Calculated properties

Crystal & Functional & Remark & Interface separation energy [J m-2] \\
\hline
P6$_{3}$/mmc Cr$_{2}$AlC (0001)/P6$_{3}$mc CdS (0001)A interface & r2SCAN+rVV10 & this method failed a lab check: work of separation & 2.54 \\